Simulation summary

| Formula | Space group | lab value | Functional | Result |
|---|---|---|---|---|
| LiAlOs2O8 | Cmmm | - | DFT-r2SCAN | density 7.44 g/cm³; cohesive energy 5.35 eV/atom; states at Fermi level 0.17 per eV per atom |
| GeSi3As | P-3m1 | - | r2SCAN+rVV10 | density 3.57 g/cm³; energy above competing phases 39 meV/atom; cohesive energy 4.32 eV/atom |
| LiAg2VO4 | I-4 | - | r2SCAN+rVV10 | density 5.44 g/cm³; energy above competing phases 11 meV/atom; cohesive energy 4.73 eV/atom |
| LiCu2As2 | C2/m | - | DFT-r2SCAN | density 5.75 g/cm³; energy above competing phases 12 meV/atom; cohesive energy 3.27 eV/atom; states at Fermi level 0.24 per eV per atom |
| Cs2K2Ti3F12 | R-3m | - | r2SCAN+U | density 3.75 g/cm³; energy above competing phases 192 meV/atom |
| Eu3(BO3)2 | R-3m | Eu3(BO3)2 (rhombohedral, R-3c): density = 6.31 g/cm³ (single crystal) | DFT-r2SCAN | density 6.31 g/cm³; energy above competing phases 65 meV/atom; cohesive energy 6.25 eV/atom; states at Fermi level 0.20 per eV per atom |
| Li3PdF5 | Cmcm | - | DFT-r2SCAN | density 3.96 g/cm³; energy above competing phases 68 meV/atom; cohesive energy 3.99 eV/atom |
| Co7Ni | P-3m1 | - | DFT-r2SCAN | density 9.18 g/cm³; energy above competing phases 18 meV/atom; cohesive energy 4.71 eV/atom; states at Fermi level 0.66 per eV per atom |